{"compound": "intermetallic CaIrIn4(001) surface", "space_group": "Pmma", "system": "d_slab = 22.3 Å", "method": "r2SCAN", "density of states within about 0.2 eV of the Fermi level [states/eV per atom]": 0.379}
{"compound": "Co2Ge", "space_group": "P4/nmm", "system": "(001) surface, 5.8 Å film", "method": "rev-vdW-DF2", "density of states within about 0.2 eV of the Fermi level [states/eV per atom]": 0.979, "spin polarisation near the Fermi level [%]": -61.67, "largest spin moment on one atom [μB]": 1.201}
{"compound": "intermetallic TiTaNbMo6(010) surface", "space_group": "Fmm2", "system": "d_slab = 13.3 Å", "method": "r2SCAN", "density of states within about 0.2 eV of the Fermi level [states/eV per atom]": 0.793}
{"compound": "intermetallic Co2Pt2Ni5(100) surface", "space_group": "C2/m", "system": "d_slab = 10.2 Å", "method": "r2SCAN", "density of states within about 0.2 eV of the Fermi level [states/eV per atom]": 0.971, "spin polarisation near the Fermi level [%]": -72.99, "largest spin moment on one atom [μB]": 2.198}
{"compound": "intermetallic Nb8V2Mo", "system": "thin film exposing the (100) face, ≈8-Å-thick layer with the outermost V substituted by Ta, indices in the ordered crystal's lattice basis", "method": "r2SCAN", "density of states within about 0.2 eV of the Fermi level [states/eV per atom]": 1.039}
{"compound": "intermetallic Mg4Rh5Zn(110) surface", "space_group": "P4/mmm", "system": "d_slab = 4.3 Å", "method": "r2SCAN+SOC", "density of states within about 0.2 eV of the Fermi level [states/eV per atom]": 1.371}
{"compound": "intermetallic Zr2Sn(10-10) surface", "space_group": "P63/mmc", "system": "d_slab = 8.7 Å", "method": "LDA", "density of states within about 0.2 eV of the Fermi level [states/eV per atom]": 1.027}
{"compound": "tungsten phosphide (W2P3)", "space_group": "C2/m", "system": "(001) face, d_slab = 7.6 Å", "method": "HSE06", "density of states within about 0.2 eV of the Fermi level [states/eV per atom]": 0.435}
{"compound": "Zr3In", "system": "(0001) film, about 10 Å thick, with Al for the outermost In", "method": "PBEsol", "density of states within about 0.2 eV of the Fermi level [states/eV per atom]": 1.513}
{"compound": "cadmium tin selenide (CdSn3Se4)", "space_group": "P4/mmm", "system": "(110) face, d_slab = 14.7 Å", "method": "optPBE-vdW", "density of states within about 0.2 eV of the Fermi level [states/eV per atom]": 0.060}
{"compound": "hafnium titanium niobium nitride (Hf2TiNbN4)", "space_group": "R3m", "system": "(11-20) face, d_slab = 4.7 Å", "method": "r2SCAN", "density of states within about 0.2 eV of the Fermi level [states/eV per atom]": 0.415}
{"compound": "intermetallic LaRuZn(10-10) surface", "space_group": "P-62m", "system": "d_slab = 18.0 Å", "method": "r2SCAN", "density of states within about 0.2 eV of the Fermi level [states/eV per atom]": 0.470}